crystal, system, theory, remark, result
gas-phase reaction AsH2(iPr) → AsH2 + iPr, -, CCSD(T)//PBE0-D3(BJ), -, BDE at 298 K 247.9 kJ mol⁻¹
gas-phase reaction GaMe(OH)2 → GaMe(OH) + OH, -, PBE0-D3(BJ), not checked against measurements, "BDE at 298 K 422.9 kJ mol⁻¹; ΔrS(298 K, 1 bar) 160 J/(mol K)"
gas-phase reaction YCl3(thf) → YCl3 + THF, thf: tetrahydrofuran, r2SCAN-D4//PBE0-D3(BJ), not checked against measurements, BDE at 298 K 147.5 kJ mol⁻¹
gas-phase reaction Ge(NH2)2 → Ge(NH2) + NH2, -, ωB97M(2)//PBE0-D3(BJ), not checked against measurements, BDE at 298 K 360.6 kJ mol⁻¹
gas-phase reaction ZnMe(NC4H8) → ZnMe + NC4H8, NC4H8: pyrrolidino, CCSD(T)//PBE0-D3(BJ), not checked against measurements, BDE at 298 K 305.2 kJ mol⁻¹
gas-phase reaction B(NH2)(NMe2)2 → B(NMe2)2 + NH2, -, ωB97M-V//PBE0-D3(BJ), not checked against measurements, BDE at 298 K 523.5 kJ mol⁻¹; Gibbs energy change on reaction at 298 K and 1 bar 472 kJ mol⁻¹; Gibbs energy change on reaction at 500 K and 1 bar 437 kJ mol⁻¹; Gibbs energy change on reaction at 700 K and 1 bar 402 kJ mol⁻¹
gas-phase reaction GaCp3 → GaCp2 + Cp, -, r2SCAN-D4//PBE0-D3(BJ), "not checked against measurements; a species has a lower, rearranged form", BDE at 298 K 234.8 kJ mol⁻¹
gas-phase reaction Co(iPr-fmd)2 → Co(iPr-fmd) + iPr-fmd, "iPr-fmd: N,N'-diisopropylformamidinato", ωB97M-V//PBE0-D3(BJ), not checked against measurements, BDE at 298 K 403.1 kJ mol⁻¹; Gibbs energy change on reaction at 298 K and 1 bar 342 kJ mol⁻¹; Gibbs energy change on reaction at 500 K and 1 bar 297 kJ mol⁻¹; Gibbs energy change on reaction at 700 K and 1 bar 253 kJ mol⁻¹
gas-phase reaction InBr3(NH3) → InBr3 + NH3, -, ωB97M-V//PBE0-D3(BJ), this method missed its lab check, BDE at 298 K 112.4 kJ mol⁻¹; Gibbs energy change on reaction at 298 K and 1 bar 73 kJ mol⁻¹; Gibbs energy change on reaction at 500 K and 1 bar 44 kJ mol⁻¹; Gibbs energy change on reaction at 700 K and 1 bar 16 kJ mol⁻¹
gas-phase reaction InCl(OH)2 → InCl(OH) + OH, -, PBE0-D3(BJ), not checked against measurements, "BDE at 298 K 328.8 kJ mol⁻¹; ΔrS(298 K, 1 bar) 158 J/(mol K)"
gas-phase reaction BCl2(iPr-amd) → BCl2 + iPr-amd, "iPr-amd: N,N'-diisopropylacetamidinato", PBE0-D3(BJ), not checked against measurements, "BDE at 298 K 515.7 kJ mol⁻¹; ΔrS(298 K, 1 bar) 201 J/(mol K)"
the gas-phase reaction Sn(NMe2) → Sn + NMe2, -, CCSD(T)//PBE0-D3(BJ), not checked against measurements; spin-orbit coupling is treated only roughly, BDE at 298 K 235.9 kJ mol⁻¹
gas-phase reaction GaMe2(CF3) → GaMe2 + CF3, -, ωB97M-V//PBE0-D3(BJ), not checked against measurements, BDE at 298 K 325.1 kJ mol⁻¹; Gibbs energy change on reaction at 298 K and 1 bar 280 kJ mol⁻¹; Gibbs energy change on reaction at 500 K and 1 bar 247 kJ mol⁻¹; Gibbs energy change on reaction at 700 K and 1 bar 215 kJ mol⁻¹
gas-phase reaction Ti(SiH3)(NMe2)3 → Ti(SiH3)(NMe2)2 + NMe2, -, r2SCAN-D4//PBE0-D3(BJ), not checked against measurements, BDE at 298 K 349.1 kJ mol⁻¹
gas-phase reaction W(OEt)5 → W(OEt)4 + OEt, -, ωB97M(2)//PBE0-D3(BJ), not checked against measurements, BDE at 298 K 319.2 kJ mol⁻¹
gas-phase reaction GeH3(NEtMe) → GeH3 + NEtMe, -, ωB97M-V//PBE0-D3(BJ), not checked against measurements, BDE at 298 K 288.6 kJ mol⁻¹; Gibbs energy change on reaction at 298 K and 1 bar 237 kJ mol⁻¹; Gibbs energy change on reaction at 500 K and 1 bar 202 kJ mol⁻¹; Gibbs energy change on reaction at 700 K and 1 bar 168 kJ mol⁻¹